Formula & Case & Method & Result \\
\hline
P21/c monoclinic Hf0.5Zr0.5O2 in which Se occupies 6.25% of the anion sites & zero stress, one Hf16Zr16O60Se4 special quasirandom structure (SQS) & r2SCAN+rVV10 & average AIM (Bader) charge of Hf 2.71 e; average AIM (Bader) charge of Zr 2.61 e; average AIM (Bader) charge of O -1.35 e; average AIM (Bader) charge of Se -1.04 e \\
orthorhombic Pbcn HfO2 & +3% biaxial strain relative to the polar phase's (101) plane, lowest-energy orientation for this phase & r2SCAN+rVV10 & average AIM (Bader) charge of Hf 2.74 e; average AIM (Bader) charge of O -1.37 e \\
P21/c monoclinic HfO2 in which S occupies 1.56% of the anion sites & Hf32O63S cell at its equilibrium lattice parameters & r2SCAN+rVV10 & average AIM (Bader) charge of Hf 2.72 e; average AIM (Bader) charge of O -1.36 e; average AIM (Bader) charge of S -1.16 e \\
HfO2:Y (Pca2₁, 6.25% cation-site substitution, 1.56% of O sites vacant for charge balance) & (001) film, equibiaxial strain -1%, one SQS realization, cell contents Hf30Y2O63 & r2SCAN+rVV10 & average AIM (Bader) charge of Hf 2.73 e \\